DFT results

We ran PBEsol on MgNi₂IrB (No. 123) and found that its lowest Γ-point phonon frequency excluding acoustic modes (imaginary reported as negative) is 90.19 cm^-1.

When B₃N₂P (No. 44) ((100) plane strained biaxially by +3.6%) is calculated with SOGGA11, the lowest Γ-point phonon frequency excluding acoustic modes (imaginary reported as negative) is 354.1 cm^-1.

We ran PBEsol on CsKZn2P2 (P-3m1) and found that its lowest Γ-point phonon frequency excluding acoustic modes (imaginary reported as negative) is 52.03 cm^-1.

When InTlCuAgSe₄ (No. 82) is calculated with PET-OMat-S (machine-learned potential), the lowest Γ-point phonon frequency excluding acoustic modes (imaginary reported as negative) is 38.41 cm^-1.

We ran PBEsol on GaCuNiLa (No. 160) (under uniaxial strain of +1.5% in the [11̄00] direction) and found that its lowest Γ-point phonon frequency excluding acoustic modes (imaginary reported as negative) is 84.77 cm^-1.

When hexagonal La2O3 (P-3m1) (+1.5% uniaxial strain along [1-100], other dimensions held) is calculated with PBEsol, the lowest Γ-point phonon frequency excluding acoustic modes (imaginary reported as negative) is 101.3 cm^-1, the mean electronic dielectric constant ε∞ is 4.878 and the n∞ (orientational average) is 2.208. As measured, unstrained La2O3 (P-3m1) has an electronic permittivity of 4 (refractive index squared) and a refractive index of 2.03 (at 589 nm).

We ran PBEsol on Na3ScP2O8 (C2/m) and found that its lowest Γ-point phonon frequency excluding acoustic modes (imaginary reported as negative) is 65.42 cm^-1, its mean electronic dielectric constant ε∞ is 2.889 and its n∞ (orientational average) is 1.700.

We ran PBEsol on Ni2B (I4/mcm) and found that its lowest Γ-point phonon frequency excluding acoustic modes (imaginary reported as negative) is 159.2 cm^-1.